DFT results

formula; space group; theory; bulk modulus [GPa]
Mg4Te3Se; P-4m2, no. 115; r²SCAN; 40
SnPd; Pnma, no. 62; r²SCAN; 108
Nb4KO5F; P4/mmm, no. 123; r²SCAN; 161
Hg2CdSe2S; Cmc21; r2SCAN+rVV10; 56
TlFeB2O6; R-3, no. 148; r²SCAN; 164
Fe13Ge3; Pm-3m; r²SCAN; 148
In2ZnY3; P-3m1, no. 164; r²SCAN; 64
AlLiRb2F6; Fm-3m, no. 225; r²SCAN; 51
Al2ScF9; P-3m1, no. 164; r²SCAN; 121
SbAs3Te6; Cm, no. 8; r2SCAN+rVV10; 25
Ga2GeSe; I-42d, no. 122; PBEsol; 57
Nb2ZrC3; Immm, no. 71; r²SCAN; 284
BaAlBO3F2; P6_3/m, no. 176; r²SCAN; 79
Al5CuS8; F-43m, no. 216; r²SCAN; 98
Ni2MgF6; P-31m, no. 162; r2SCAN+U; 109
Al6Co5; P-3m1, no. 164; r²SCAN; 152
zinc blende BiIn; -; r2SCAN+rVV10; 38
MgCa2Li4Si2N6; C2/m, no. 12; r²SCAN; 109
TiCoO3; R-3, no. 148; r2SCAN+U; 194
Sc5SbSe4; Immm, no. 71; r2SCAN+rVV10; 86
Zn2HgMgTe4; I-42m, no. 121; r2SCAN+rVV10; 46
NbNi; Cmcm; r²SCAN; 203
monoclinic Na3YCl6; P21/c; r2SCAN+rVV10; 25
IrYSi; Pnma, no. 62; r²SCAN; 152
Ba3SbBO3; P6_3/mmc, no. 194; r²SCAN; 48
anti-Ruddlesden-Popper Sr4Sb2O; -; r2SCAN+rVV10; 47
TiTaC2; P4/mmm; r²SCAN; 305
RuNd6O12; R-3, no. 148; r²SCAN; 138
CuNbF6; P42/mcm; r2SCAN+rVV10; 67
Ru2Sr4O9; P321, no. 150; r²SCAN; 95
BaSrNiWO6; F-43m; r2SCAN+U; 150
VCaO2; I4_1/amd, no. 141; r2SCAN+U; 146